Simulation summary

Q: What does CHGNet 0.3.0+D3(BJ) (machine-learned potential) give for cubic perovskite BZO (-0.75% biaxial strain parallel to (001))?
A: The E_strained − E_unstrained is 1.739 meV per atom and the direction-averaged in-plane stress σ_ip (positive for tension) is -2.529 GPa.

Task: estimate the GGA-PBE result for ZrO2 [P42/nmc] (+1.2% biaxial strain in the (001) plane).
Answer: E_strained − E_unstrained 4.971 meV per atom and direction-averaged in-plane stress σ_ip (positive for tension) 6.045 GPa

Task: estimate the PET-OMat-S (machine-learned potential) result for Ti2CN [Pmmn, No. 59] (uniaxially strained by +1.6% along [010], zero transverse strain).
Answer: E_strained − E_unstrained 3.841 meV per atom and uniaxial stress (tension positive) 7.472 GPa

Task: estimate the SevenNet-0 (machine-learned potential) result for nickel monosilicide (NiSi) [Pmmn, No. 59] (+3.6% equibiaxial strain in (010), other strain components zero) (remark: doubtful: it relaxed to a cell whose proportions differ from the given one's by over 8%).
Answer: E_strained − E_unstrained 34.31 meV per atom and direction-averaged in-plane stress σ_ip (positive for tension) 11.95 GPa

Q: What does GGA-PBEsol give for AuAg2Cu2In7 [P2, No. 3] (-3% biaxial strain parallel to (001)) (remark: doubtful)?
A: The E_strained − E_unstrained is 12.05 meV per atom.

Task: estimate the GGA-PBE result for a 2D sheet of Ca2FeO3Cl (biaxial strain ε_∥ = +1%) (remark: doubtful).
Answer: E_strained − E_unstrained 1.588 meV per atom

Q: What does CHGNet 0.3.0 (machine-learned potential) give for cubic barium titanium oxide [Pm-3m, No. 221] (strained +5.4% in shear between [001] and [110])?
A: The E_strained − E_unstrained is 11.31 meV per atom and the shear stress σ_s is 5.140 GPa.

Q: What does CHGNet 0.3.0 (machine-learned potential) give for rhombohedral Ni3Se2 [R32] (-0.5% biaxial strain in the (0001) plane)?
A: The E_strained − E_unstrained is 0.329 meV per atom and the direction-averaged in-plane stress σ_ip (positive for tension) is -0.689 GPa.

Q: What does GFN1-xTB (tight binding) give for InGa5N6 [Cm, No. 8] (-1% biaxial strain parallel to (001))?
A: The E_strained − E_unstrained is 1.348 meV per atom and the direction-averaged in-plane stress σ_ip (positive for tension) is -1.615 GPa.

Q: What does PET-MAD-S 1.6 (machine-learned potential) give for Ni2Cu3 [C2/m, No. 12] (+1.5% biaxial strain parallel to (100))?
A: The E_strained − E_unstrained is 4.145 meV per atom and the direction-averaged in-plane stress σ_ip (positive for tension) is 3.985 GPa.

Q: What does LDA give for HfSSe [P2_1/m, No. 11] (+0.8% uniaxial strain parallel to [001])?
A: The E_strained − E_unstrained is 0.426 meV per atom and the uniaxial stress (tension positive) is 1.018 GPa.

Task: estimate the GGA-PBEsol result for Pb2Cd2SnTe5 [R3m, No. 160] (-1.5% biaxial strain parallel to (0001)).
Answer: E_strained − E_unstrained 3.075 meV per atom and direction-averaged in-plane stress σ_ip (positive for tension) -1.062 GPa